The reaction O-H* + TiI4 → O-TiI3* + HI (first ligand exchange) on α-cristobalite SiO2(101) with 4.9 single silanols per nm² (1.63 nm² cell) was studied in transition-state theory on rev-vdW-DF2//r2SCAN+rVV10 (remark: r2SCAN+rVV10 missed its lab check on barriers), where its log10 of the rate constant of crossing the barrier in s⁻¹ (from the adsorbed state, 300 °C) equals 7.6 and its log10 of the rate constant of crossing the barrier in s⁻¹ (from the adsorbed state, 400 °C) equals 8.3.

The etch step (*Si)SiF3 → *SiF + SiF2(g) (SiF2 leaving; once the site has reacted with 2 HF) on Si(111) capped by a monolayer of H, one on each topmost Si (1.15 nm² slab cell) was studied in transition-state theory on HSE06-D3(BJ)//r2SCAN+rVV10 with a ωB97M-V cluster correction (remark: r2SCAN+rVV10 missed its lab check on barriers), where its log10 of the rate constant of crossing the barrier in s⁻¹ (25 °C) equals -25.8, its log10 of the rate constant of crossing the barrier in s⁻¹ (250 °C) equals -8.9 and its log10 of the rate constant of crossing the barrier in s⁻¹ (600 °C) equals 0.2.